With r2SCAN meta-GGA, we obtain for SnGeSi7C3 in No. 8 a volumetric mass density of 3.735 g/cm³, a mean nearest-neighbour distance of 2.053 Å, a lattice parameter along the a axis of 13.49 Å, a length of lattice vector b of 3.440 Å, a lattice parameter c of 8.400 Å and a ∠(a, c) of the conventional cell of 104.7 degrees.

Experimentally, GeO2 (amorphous) has a density of 3.63 g/cm³ (290 K). With DFT (PBEsol), we obtain for beta-quartz GeO2 in P6222 a volumetric mass density of 3.526 g/cm³ and a lattice parameter along the a axis of 5.381 Å.

Calculations on Hf2Ta2TeS3Se4 in No. 8 with r²SCAN+D3(BJ) yield a volumetric mass density of 7.485 g/cm³, a mean nearest-neighbour distance of 2.551 Å, a lattice parameter along the a axis of 12.45 Å, a length of lattice vector b of 7.146 Å, a lattice parameter c of 8.782 Å and a ∠(a, c) of the conventional cell of 134.4 degrees.

Calculations on Sc2Ta5VRu8 in No. 139 with r2SCAN meta-GGA yield a volumetric mass density of 12.38 g/cm³, a mean nearest-neighbour distance of 2.704 Å, a lattice parameter along the a axis of 6.297 Å, a lattice parameter c of 12.54 Å, an average distance d_avg from V to the 8 nearest atoms of 2.733 Å and an average distance d_avg from Ta to the 8 nearest atoms of 2.718 Å.

With r²SCAN+D3(BJ), we obtain for Sn5Ge3P8 in No. 8 a volumetric mass density of 4.448 g/cm³, a mean nearest-neighbour distance of 2.411 Å, a lattice parameter along the a axis of 13.21 Å, a length of lattice vector b of 7.611 Å, a lattice parameter c of 9.024 Å and a ∠(a, c) of the conventional cell of 119.3 degrees.

Calculations on Cu2Al4AsPSe4 in C222 with r2SCAN meta-GGA yield a volumetric mass density of 4.207 g/cm³, a mean nearest-neighbour distance of 2.396 Å, a lattice parameter along the a axis of 5.548 Å, a length of lattice vector b of 16.84 Å, a lattice parameter c of 5.549 Å and an average distance d_avg from As to the 4 nearest atoms of 2.434 Å.

Calculations on Cd2Zn4S3Se3 in No. 8 with r2SCAN meta-GGA yield a volumetric mass density of 4.937 g/cm³, a mean nearest-neighbour distance of 2.416 Å, a lattice parameter along the a axis of 17.67 Å, a length of lattice vector b of 3.987 Å, a lattice parameter c of 8.038 Å and a ∠(a, c) of the conventional cell of 103.2 degrees.

Calculations on W5Ta3Mo in No. 44 with r2SCAN meta-GGA yield a volumetric mass density of 17.41 g/cm³, a mean nearest-neighbour distance of 2.743 Å, a lattice parameter along the a axis of 3.203 Å, a length of lattice vector b of 9.617 Å, a lattice parameter c of 9.648 Å and an average distance d_avg from Mo to the 8 nearest atoms of 2.764 Å.

Calculations on Sn4Ge4SeS3Te4 in Cm with r²SCAN+rVV10 yield a volumetric mass density of 5.610 g/cm³, a mean nearest-neighbour distance of 2.652 Å, a lattice parameter along the a axis of 9.397 Å, a length of lattice vector b of 8.095 Å, a lattice parameter c of 12.19 Å and a ∠(a, c) of the conventional cell of 112.1 degrees.

Calculations on Ba2Sr2Bi2S in No. 139 with HSE06 hybrid DFT yield a volumetric mass density of 5.307 g/cm³, a mean nearest-neighbour distance of 3.124 Å, a lattice parameter along the a axis of 5.538 Å, a lattice parameter c of 18.36 Å, an average distance d_avg from Sr to the 2 nearest atoms of 2.769 Å and an average distance d_avg from Ba to the 2 nearest atoms of 3.390 Å.

With r2SCAN meta-GGA, we obtain for PdRhRu12 in No. 10 a volumetric mass density of 12.36 g/cm³, a mean nearest-neighbour distance of 2.643 Å, a lattice parameter along the a axis of 4.644 Å, a length of lattice vector b of 2.679 Å, a lattice parameter c of 15.43 Å and a ∠(a, c) of the conventional cell of 95.74 degrees.

Calculations on BaSr3Sn2O8 in No. 8 with DFT (PBEsol) yield a volumetric mass density of 5.974 g/cm³, a mean nearest-neighbour distance of 2.169 Å, a lattice parameter along the a axis of 12.63 Å, a length of lattice vector b of 5.763 Å, a lattice parameter c of 5.848 Å and a ∠(a, c) of the conventional cell of 90.17 degrees.

With r2SCAN meta-GGA, we obtain for MgHg3O2S2 in No. 5 a volumetric mass density of 7.452 g/cm³, a mean nearest-neighbour distance of 2.210 Å, a lattice parameter along the a axis of 11.94 Å, a length of lattice vector b of 5.507 Å, a lattice parameter c of 5.399 Å and a ∠(a, c) of the conventional cell of 114.9 degrees.

With r2SCAN meta-GGA, we obtain for Ta6OsRu in No. 12 a volumetric mass density of 17.07 g/cm³, a mean nearest-neighbour distance of 2.778 Å, a lattice parameter along the a axis of 9.072 Å, a length of lattice vector b of 6.481 Å, a lattice parameter c of 9.112 Å and a ∠(a, c) of the conventional cell of 90.00 degrees.

Calculations on YScRhPd in No. 44 with r2SCAN meta-GGA yield a volumetric mass density of 7.516 g/cm³, a mean nearest-neighbour distance of 2.909 Å, an average distance d_avg from Sc to the 8 nearest atoms of 2.909 Å and an average distance d_avg from Y to the 8 nearest atoms of 2.909 Å.

Calculations on CaPb3Ag4Bi4 in No. 8 with DFT (PBEsol) yield a volumetric mass density of 10.03 g/cm³, a mean nearest-neighbour distance of 2.983 Å, a lattice parameter along the a axis of 17.48 Å, a length of lattice vector b of 4.930 Å, a lattice parameter c of 8.476 Å and a ∠(a, c) of the conventional cell of 118.9 degrees.

With r²SCAN+rVV10, we obtain for Cu2AgSn3Sb3 in No. 146 a volumetric mass density of 7.524 g/cm³, a mean nearest-neighbour distance of 2.638 Å, a lattice parameter along the a axis of 7.183 Å, a lattice parameter c of 14.17 Å, an average distance d_avg from Cu to the 6 nearest atoms of 2.634 Å and an average distance d_avg from Ag to the 6 nearest atoms of 2.816 Å.

Calculations on CsRb2Ag3Sb2 in R-3m with HSE06 hybrid DFT yield a volumetric mass density of 5.043 g/cm³, a mean nearest-neighbour distance of 3.157 Å, a lattice parameter along the a axis of 6.537 Å, a lattice parameter c of 23.25 Å and an average distance d_avg from Sb to the 3 nearest atoms of 2.713 Å.

With r2SCAN meta-GGA, we obtain for VMoF6 in No. 123 a volumetric mass density of 3.423 g/cm³.

Calculations on CsRbPbCd2Se4 in Cm with HSE06 hybrid DFT yield a volumetric mass density of 5.422 g/cm³, a mean nearest-neighbour distance of 2.903 Å, a lattice parameter along the a axis of 16.80 Å, a length of lattice vector b of 4.438 Å, a lattice parameter c of 8.388 Å and a ∠(a, c) of the conventional cell of 108.8 degrees.

Calculations on AgAu3Hg4S4 in No. 2 with r2SCAN meta-GGA yield a volumetric mass density of 9.095 g/cm³, a mean nearest-neighbour distance of 2.365 Å, a lattice parameter along the a axis of 6.392 Å, a length of lattice vector b of 6.859 Å, a lattice parameter c of 7.536 Å and an average distance d_avg from Au to the 2 nearest atoms of 2.310 Å.

With r2SCAN meta-GGA, we obtain for Nb12Cu3Pb in No. 202 a volumetric mass density of 9.088 g/cm³, a mean nearest-neighbour distance of 2.629 Å, a lattice parameter along the a axis of 10.34 Å, an average distance d_avg from Cu to the 12 nearest atoms of 2.860 Å and an average distance d_avg from Pb to the 12 nearest atoms of 2.985 Å.

With r2SCAN meta-GGA, we obtain for Mg6Pt8ZnCd in Cmmm a volumetric mass density of 12.62 g/cm³, a mean nearest-neighbour distance of 2.726 Å, a lattice parameter along the a axis of 5.908 Å, a length of lattice vector b of 14.23 Å, a lattice parameter c of 5.898 Å and an average distance d_avg from Zn to the 12 nearest atoms of 2.793 Å.

With r2SCAN meta-GGA, we obtain for Ta9V3Nb2 in No. 1 a volumetric mass density of 13.66 g/cm³, a mean nearest-neighbour distance of 2.751 Å, a lattice parameter along the a axis of 5.626 Å, a length of lattice vector b of 7.238 Å, a lattice parameter c of 7.260 Å and an average distance d_avg from Ta to the 8 nearest atoms of 2.819 Å.

With r2SCAN meta-GGA, we obtain for Al3InNPAs2 in No. 25 a volumetric mass density of 4.070 g/cm³, a mean nearest-neighbour distance of 2.189 Å, a lattice parameter along the a axis of 3.886 Å, a length of lattice vector b of 7.614 Å, a lattice parameter c of 5.385 Å and a nearest-neighbor distance averaged over In atoms of 2.294 Å.

With HSE06 hybrid DFT, we obtain for Ba3PbMg2F12 in No. 38 a volumetric mass density of 5.576 g/cm³, a mean nearest-neighbour distance of 2.187 Å, a lattice parameter along the a axis of 5.666 Å, a length of lattice vector b of 5.664 Å, a lattice parameter c of 16.62 Å and an average distance d_avg from Ba to the 12 nearest atoms of 2.877 Å.

Calculations on TaSn3Te5SSe2 in No. 6 with r²SCAN+rVV10 yield a volumetric mass density of 6.376 g/cm³, a mean nearest-neighbour distance of 2.739 Å, a lattice parameter along the a axis of 7.097 Å, a length of lattice vector b of 3.837 Å, a lattice parameter c of 13.06 Å and a ∠(a, c) of the conventional cell of 90.67 degrees.

Calculations on KVHFCl2 in No. 47 with DFT (PBEsol) yield a volumetric mass density of 2.684 g/cm³, a mean nearest-neighbour distance of 2.228 Å, an average distance d_avg from F to the 2 nearest atoms of 1.904 Å and an average distance d_avg from H to the 2 nearest atoms of 1.823 Å.

Calculations on Cu4Zn2Si2TeSe7 in No. 1 with HSE06 hybrid DFT yield a volumetric mass density of 5.249 g/cm³, a mean nearest-neighbour distance of 2.361 Å, a lattice parameter along the a axis of 6.852 Å, a length of lattice vector b of 6.855 Å, a lattice parameter c of 7.996 Å and an average distance d_avg from Te to the 4 nearest atoms of 2.559 Å.

With r2SCAN meta-GGA, we obtain for Zr4Ga2BC in P2/m a volumetric mass density of 6.309 g/cm³, a mean nearest-neighbour distance of 2.484 Å, an average distance d_avg from C to the 6 nearest atoms of 2.330 Å and an average distance d_avg from B to the 6 nearest atoms of 2.365 Å.

With r2SCAN meta-GGA, we obtain for Ta3Nb2Au in No. 65 a volumetric mass density of 14.47 g/cm³, a mean nearest-neighbour distance of 2.801 Å, a lattice parameter along the a axis of 4.634 Å, a length of lattice vector b of 13.50 Å, a lattice parameter c of 3.398 Å and an average distance d_avg from Nb to the 8 nearest atoms of 2.833 Å.

Calculations on CdHg4Se3S2 in No. 1 with r2SCAN meta-GGA yield a volumetric mass density of 7.192 g/cm³, a mean nearest-neighbour distance of 2.594 Å, a lattice parameter along the a axis of 6.081 Å, a length of lattice vector b of 7.442 Å, a lattice parameter c of 7.444 Å and an average distance d_avg from Se to the 4 nearest atoms of 2.672 Å.